We ran RPBE//rev-vdW-DF2 on Ti(cyclo[CCHCHCHCH])Cp adsorbed on Si/Ti-terminated Ti5Si3(0001) (remark: the same calculation in rev-vdW-DF2 missed its lab check; the program warned about an electronic state; an adsorbate's ring lies on the surface, and has nearly left its metal) and found that its formation energy (against Ti(s), CH4(g) and H2(g)) is 10.52 eV.

When interstitial O near the interface of orthorhombic Hf0.5Zr0.5O2(100) on amorphous SiO2 (1.6 Å into the orthorhombic Hf0.5Zr0.5O2 from interface 2, bonded to 2 Hf + 1 O + 1 Zr at charge +2, bonded to 1 Hf + 2 Zr at charge -2, Fermi level at the VBM of orthorhombic Hf0.5Zr0.5O2, against O2 molecules) is calculated with r²SCAN (remark: one site in one model; not checked against measurements), the formation energy (charge +1) is 0.45 eV and the formation energy (charge 0) is 0.81 eV.

We ran rev-vdW-DF2 on CHCHCCHO adsorbed on the Ir(100) surface (remark: this method missed its lab check) and found that its formation energy (against CH4(g), H2O(g) and H2(g)) is 3.02 eV.

We ran optB88-vdW//rev-vdW-DF2 on CCHCCC adsorbed on Al/Ru-terminated RuAl(110) (remark: the same calculation in rev-vdW-DF2 missed its lab check) and found that its formation energy (against CH4(g) and H2(g)) is 7.12 eV.

We ran rev-vdW-DF2 on SiH3SiH2SiH2/Si-terminated NbSi2(10-12) with an I precoverage of 5.2 nm⁻² (A = 1.53 nm²) (remark: this method missed its lab check on clean surfaces; the layer rearranges into a higher form than its reference, and a lower one may exist) and found that its formation energy (against SiH4(g) and H2(g)) is -0.77 eV.

We ran rev-vdW-DF2 on dmap adsorbed on Al/Cu-terminated θ-CuAl2(101) (dmap: 1-dimethylamino-2-propoxide) (remark: this method missed its lab check) and found that its formation energy (against CH4(g), H2O(g), NH3(g) and H2(g)) is 2.39 eV.

When atomic Ni adsorbed on Ni-terminated δ-Ni2Si(100) (axes b < a < c) precovered with 5.7 CO per nm² (A = 1.05 nm²) is calculated with r2SCAN+rVV10//rev-vdW-DF2 (remark: the same calculation in rev-vdW-DF2 missed its lab check on clean surfaces), the formation energy (against Ni(s)) is 0.10 eV and the change in adsorption energy from the clean surface (positive if weaker) is -0.10 eV.

When the N_O centre near the interface of Al2O3-capped GaN(0001) (4.6 Å into the amorphous Al2O3 from interface 2, the N face, (000-1), of GaN against Al2O3, at a site bonded to 3 Al, Fermi level at the VBM of GaN, against N2 molecules and O2 molecules) is calculated with r²SCAN (remark: one site in one model; not checked against measurements), the formation energy (charge +1) is 4.66 eV, the formation energy (charge 0) is 5.01 eV and the formation energy (charge -1) is 6.19 eV.

When N replacing O near the interface of an amorphous SiO2 layer on amorphous InGaZnO4 (0.3 Å into the amorphous SiO2 from interface 1, at a site bonded to 1 In + 1 Si + 1 Zn, Fermi level at the VBM of amorphous InGaZnO4, against N2 molecules and O2 molecules) is calculated with HISS (remark: one site in one model; includes a wider rearrangement of the stack; not checked against measurements), the formation energy (charge +1) is 2.51 eV.

When V_O near the Al2SiO5/GaN(0001) interface (3.7 Å into the amorphous Al2SiO5 from interface 2, the N face, (000-1), of GaN against Al2SiO5, at a site bonded to 1 Al + 1 Si, Fermi level at the VBM of GaN, against O2 molecules) is calculated with r²SCAN (remark: one site in one model; includes a wider rearrangement of the stack; not converged with the cell's size; a lower structure may be missing; not checked against measurements), the formation energy (charge +2) is 0.08 eV.

We ran r2SCAN+rVV10//rev-vdW-DF2 on SiHCl2 adsorbed on Co/Si-terminated CoSi(100) precovered with 13.7 Si per nm² (1.17 nm² cell) (remark: the same calculation in rev-vdW-DF2 missed its lab check on clean surfaces; the slab's lower magnetic state isn't used) and found that its formation energy (against HCl(g), SiH4(g) and H2(g)) is -2.56 eV and its change in adsorption energy from the clean surface (positive if weaker) is 0.85 eV.

We ran HSE06 (relaxed in HSE06) on a single absorbed water molecule (intact H₂O or 2 OH) in bulk amorphous In-Zn oxide, In:Zn = 1:3 (at a site beside a void where it rests at charge 0 as two hydroxyls, with O bonded to Zn at 2.00 Å, In at 2.14 Å, Zn at 2.15 Å, and O bonded to Zn at 1.94 Å, Zn at 2.02 Å, Zn at 2.10 Å, Fermi level at the conduction band minimum, against water vapour) (remark: a learned potential made the glass; not checked against measurements, and a related check on crystals missed; without dispersion; one site in one model) and found that its formation energy (charge 0) is -1.20 eV.

We ran RPBE//rev-vdW-DF2 on atomic H adsorbed on Si-terminated C54-TiSi2(111) precovered with 17.6 H per nm² (A = 1.36 nm²) (remark: the same calculation in rev-vdW-DF2 missed its lab check on clean surfaces; the surface itself rearranges; the layer has a lower arrangement that the search missed; the search may have missed a lower arrangement of the layer; may include a further rebuilding of the surface) and found that its formation energy (against H2(g)) is -0.07 eV and its change in adsorption energy from the clean surface (positive if weaker) is 0.05 eV.

When interstitial H near the interface of amorphous HfO2 on amorphous In2O3 (3.2 Å into the amorphous In2O3 from interface 1, bonded to 1 O at charge +1, bonded to 1 In at charge -1, Fermi level at the VBM of amorphous In2O3, against H2 molecules) is calculated with r²SCAN (remark: one site in one model; not converged with the cell's size; not checked against measurements), the formation energy (charge -1) is 3.15 eV.

When Rh(CO) on the Al-precovered (11.9 atoms nm⁻²), Al/Rh-terminated RhAl(110) surface (A = 1.01 nm²) is calculated with optB88-vdW//rev-vdW-DF2 (remark: the same calculation in rev-vdW-DF2 missed its lab check on clean surfaces), the formation energy (against Rh(s), CH4(g), H2O(g) and H2(g)) is -0.33 eV and the change in adsorption energy from the clean surface (positive if weaker) is -1.90 eV.

When SiH3SiH2SiH2 on the Si-terminated CoSi2(111) surface bearing 0.7 1,4-diisopropyl-1,4-diazabutadiene ligands per nm² (1.49 nm² cell, iPr-dad: 1,4-diisopropyl-1,4-diazabutadiene) is calculated with optB88-vdW//rev-vdW-DF2 (remark: the same calculation in rev-vdW-DF2 missed its lab check on clean surfaces; an adsorbed state may be short-lived), the formation energy (against SiH4(g) and H2(g)) is -1.15 eV.

When Zr(N(CH3)2)2Cp adsorbed on Al-terminated D023-ZrAl3(110) is calculated with RPBE//rev-vdW-DF2 (remark: the same calculation in rev-vdW-DF2 missed its lab check), the formation energy (against Zr(s), CH4(g), NH3(g) and H2(g)) is 8.62 eV.

We ran optB88-vdW//rev-vdW-DF2 on Hf(N(CH3)2)(NH2)Cp adsorbed on Hf/N-terminated HfN(100) (remark: the same calculation in rev-vdW-DF2 missed its lab check) and found that its formation energy (against Hf(s), CH4(g), NH3(g) and H2(g)) is 2.62 eV.

When the Rh(hexafluoroacetylacetonate)(CO) fragment on Rh(100) (hfac: hexafluoroacetylacetonate) is calculated with r2SCAN+rVV10//rev-vdW-DF2 (remark: the same calculation in rev-vdW-DF2 missed its lab check), the formation energy (against Rh(s), CH4(g), H2O(g), HF(g) and H2(g)) is 9.42 eV.

We ran optB88-vdW//rev-vdW-DF2 on an atom of hydrogen bound to the silicon-terminated (110) face of Mo3Si already covered with 4.4 chlorine atoms per square nanometer (A = 1.35 nm²) (remark: the same calculation in rev-vdW-DF2 missed its lab check on clean surfaces) and found that its formation energy (against H2(g)) is -0.21 eV and its change in adsorption energy from the clean surface (positive if weaker) is -0.18 eV.

When nickel adatom on Si-terminated NiSi2(111) bearing 15.6 preadsorbed nickel atoms per square nanometre (A = 1.15 nm²) is calculated with optB88-vdW//rev-vdW-DF2 (remark: the same calculation in rev-vdW-DF2 missed its lab check on clean surfaces), the formation energy (against Ni(s)) is 0.65 eV and the change in adsorption energy from the clean surface (positive if weaker) is 0.88 eV.

We ran HISS on interstitial F near the interface of Si4O5N2 on Si(001) (0.6 Å into the amorphous Si4O5N2 from interface 2, bonded to 1 Si at charge +1, bonded to 1 Si at charge -1, Fermi level at the VBM of Si, against F2 molecules) (remark: one site in one model; includes a wider rearrangement of the stack; not checked against measurements) and found that its formation energy (charge +1) is -4.49 eV.

We ran HISS on an O vacancy near the interface of SiO2 on the polar faces of 4H-SiC (1.7 Å into the amorphous SiO2 from interface 2, the C face, (000-1), of 4H-SiC against SiO2, at a site bonded to 2 Si, Fermi level at the VBM of 4H-SiC, against O2 molecules) (remark: one site in one model; involves a charge that breaks a bond of the interface's own; not checked against measurements) and found that its formation energy (charge -1) is 8.99 eV and its formation energy (charge -2) is 12.87 eV.

We ran r²SCAN on interstitial H near the interface of SiO2 on Ge(001) (5.6 Å into the amorphous SiO2 from interface 2, bonded to 1 O at charge +1, bonded to 1 Si at charge -1, Fermi level at the VBM of Ge, against H2 molecules) (remark: one site in one model; its depth differs with its charge; not checked against measurements) and found that its formation energy (charge +1) is 0.70 eV.